Simulation summary

| crystal | symmetry | case | method | remark | result | measured |
|---|---|---|---|---|---|---|
| Cr3GaC2 | P63/mmc | - | r2SCAN meta-GGA | - | DOS within ~0.4 eV of E$_F$ 0.443 states/eV per atom; electron spin polarization in an energy window around E$_F$ 43.30 %; highest spin magnetic moment among all atomic sites 1.883 μB | - |
| Al$_2$Ir$_3$Mn(10$\bar{1}$0) slab | #164 | 7.3 Å film | DFT (PBEsol) | - | surface energy γ 2.66 J/m2 | - |
| NiPt$_3$ | - | (100) surface slab, about 8 Å thick | HSE06 hybrid DFT | doubtful | work function φ 5.24 eV | - |
| zinc titanium nitride(010) slab | #33 | 9.7 Å film | HSE06 hybrid DFT | - | electron affinity χ 2.14 eV | - |
| scheelite-type barium tungsten oxide | - | point defect Bi$_{W}$, 1 in 4 | r2SCAN+rVV10 | - | substitutional energy 9.31 eV | - |
| AgFe$_2$Pd$_6$ | - | (001) surface slab, about 8 Å thick (on the ordered crystal's own axes), with Ni for the outermost Fe | MS0 | - | computed band-gap energy 0.00 eV | - |
| Ga$_2$In$_3$N$_8$Sc$_3$ | #8 | point defect Vac$_{N}^{0}$ (site 5 of 8), 48-atom cell, from the pure elements | PET-OMAD-S (machine-learned potential) | - | formation energy 1.73 eV | - |
| Mo$_2$N$_3$Zr | #193 | point defect Vac$_{Mo}^{0}$, 36-atom cell, from the pure elements | HSE06 hybrid DFT | doubtful: it includes the strain energy of another functional's geometry | formation energy 1.04 eV | - |
| AISe | #166 | - | sX-LDA | - | DOS within ~0.4 eV of E$_F$ 0.222 states/eV per atom | - |
| N$_2$OZr$_2$ | #139 | - | HSE06 hybrid DFT | - | ΔH$_f$ -2.27 eV atom⁻¹ | - |
| LaTaN2O | Pmc21 | Si substituting for N (6-fold site), 1 in 16 | r2SCAN meta-GGA | - | a-axis lattice constant 4.040 Å; unit-cell parameter b 5.799 Å; unit-cell edge length c 5.976 Å; average nearest-neighbor distance at the 2-coordinate dopant site 2.403 Å; lattice volume change on a per-atom basis 4.982 % | - |
| AgCo$_2$F$_8$Ni(010) slab | #65 | 10.2 Å film | r2SCAN meta-GGA | not the ground state | magnetization M 0.75 μB per atom | - |
| C$_2$CuSc$_2$ | #12 | - | r2SCAN meta-GGA | - | average nearest-neighbor distance around Cu (CN = 3) 1.996 Å | - |
| BaInP(100) slab | #129 | 11.3 Å film | HSEsol+SOC | - | DOS within ~0.2 eV of E$_F$ 0.216 states/eV per atom | - |
| Au$_9$Mg$_2$ | #2 | point defect Vac$_{Mg}^{0}$, 33-atom cell, Mg-rich | HSE06 hybrid DFT | doubtful: it includes the strain energy of another functional's geometry | formation energy 2.20 eV | - |
| AlMgNbRu(110) slab | #216 | 4.4 Å film | r2SCAN meta-GGA | - | surface energy γ 1.84 J/m2 | - |
| CoFe$_2$Ni$_2$Pd$_2$ | #6 | - | HSE06 hybrid DFT | - | magnetization M 1.53 μB per atom | - |
| Ba2SrZn2Ga2 | R-3m | (11-20) surface, 9.0 Å film | r2SCAN meta-GGA | - | DOS within ~0.2 eV of E$_F$ 0.797 states/eV per atom | - |
| Ta2Cr3Mn | Cmmm | - | mBEEF | doubtful: it includes the strain energy of another functional's geometry | ΔE$_{mix}$ vs. Cmmm Cr$_5$Mn and Cmmm Ta$_5$Mn 38.43 meV atom⁻¹ | - |
| AsIn$_3$SSe$_2$ | #31 | - | DFT (PBEsol) | - | computed energy separation between the highest filled and lowest empty states 0.043 eV | - |
| Cu2Sb-type MnAlGe | P4/nmm | Li substituting for Al, 1 in 8 | BEEF-vdW | - | DOS within ~0.4 eV of E$_F$ 0.370 states/eV per atom; electron spin polarization in an energy window around E$_F$ 5.00 %; total spin moment m$_s$ of the cell 15.97 μB; highest spin magnetic moment among all atomic sites 2.117 μB | - |
| Pb$_6$SrY | #225 | point defect Sr$_{Pb}^{0}$, 32-atom cell | HLE17 | - | DOS within ~0.4 eV of E$_F$ 0.493 states/eV per atom | - |
| CuIn2AsTe2 | #119 | - | PET-OMat-S (machine-learned potential) | - | wavenumber of the lowest-lying optical phonon at the Brillouin zone centre (negative if imaginary) 40.14 cm-1 | - |
| Fe$_5$Si$_3$ | #229 | - | r2SCAN meta-GGA | - | DOS within ~0.4 eV of E$_F$ 0.413 states/eV per atom; electron spin polarization in an energy window around E$_F$ 73.80 %; highest spin magnetic moment among all atomic sites 2.766 μB | Fe5Si3 (D8_8 (Mn5Si3 type), P63/mcm): ordered moment 1.05 μB (for Fe, 0 K, 4d site) |
| BiRhSe(001) slab | #198 | 12.6 Å film | DFT (PBEsol) | - | valence band maximum below the vacuum level 4.55 eV | - |
| TaNbCo3Al3 | P4mm | neutral Ta-on-Nb antisite, 32-atom cell | HSE06 hybrid DFT | - | DOS within ~0.4 eV of E$_F$ 0.394 states/eV per atom; electron spin polarization in an energy window around E$_F$ -1.53 %; total spin moment m$_s$ of the cell 19.92 μB; highest spin magnetic moment among all atomic sites 2.076 μB | - |
| MgSc$_2$Se(11$\bar{2}$0) slab | #166 | 3.6 Å film | vdW-DF2 | - | DOS within ~0.2 eV of E$_F$ 1.525 states/eV per atom | - |
| Ga$_{22}$Ge$_3$Li$_2$ | #1 | far pair | DFT-LDA | doubtful: it includes the strain energy of another functional's geometry | pair interaction energy (negative = attractive) -0.351 eV | - |
| Cd$_5$Se$_5$TeZn | #143 | point defect Te$_{Cd}^{0}$ (site 2 of 3), 36-atom cell, from the pure elements | HSE06 hybrid DFT | doubtful: it includes the strain energy of another functional's geometry | formation energy 3.16 eV | - |
| AuBaBiSe$_3$(010) slab | #11 | 6.4 Å film | DFT (PBEsol) | - | ⟨d$_{NN}$⟩ 2.709 Å; film thickness t from the outermost nuclear positions 4.945 Å; minimum interatomic distance 2.485 Å | - |
| CuFeO$_6$Sb$_2$ | #146 | - | r2SCAN meta-GGA | doubtful: it includes the strain energy of another functional's geometry | ΔH$_f$ -1.33 eV atom⁻¹ | - |
| Ti4C2SbP | P-6m2 | - | PET-MAD-S 1.6 (machine-learned potential) | - | cell volume per atom 13.7 A^3/atom | - |